First-principles data

Formula; Space group; Case; Functional; Remark; Result
H2SO4; C2/c; -; HSE06+D3(BJ); without LO-TO splitting; highest zone-center phonon frequency 3197 cm⁻¹
CsGeH3; R3m; -; r2SCAN meta-GGA; -; elastic Debye temperature 123.9 K
NaICl2; C2/c; +2% equibiaxial strain in (001), other strain components zero; r2SCAN meta-GGA; -; "energy relative to the unstrained cell 2.526 meV/atom; mean in-plane stress, positive in tension 0.626 GPa"
Sc2AgGa3; Pmm2; -; r2SCAN meta-GGA; -; "density of states within about 0.4 eV of the Fermi level 0.498 states/eV per atom; highest zone-centre vibration of the computed cell 257.3 cm⁻¹"
NaAsSe2; R3m; -; r2SCAN meta-GGA; -; formation energy -0.56 eV per atom
SrMgAg2AlIn; C2/m; -; HSE06 hybrid DFT; -; "density of states within about 0.4 eV of the Fermi level 0.350 states/eV per atom; energy of mixing from SrMgAg2In2 and SrMgAg2Al2 in the P-3m1 structure 0.703 meV/atom"
ZrSc2Pt3Pd3In3; Imm2; (100)-plane biaxial strain: +1%; r2SCAN meta-GGA; without LO-TO splitting; highest zone-center phonon frequency 217 cm⁻¹
BaIrSiO6; P312; [11-20] axis strained uniaxially by +2%; GGA-PBEsol; -; calculated band gap 0.00 eV